Computed values

| Formula | Symmetry | System | Theory | ΔE<sub>sub</sub> [eV] |
|---|---|---|---|---|
| ZnInAlTe<sub>4</sub> | I-4, #82 | Hg<sub>In</sub> defect, 1 in 5 | r2SCAN | 1.53 |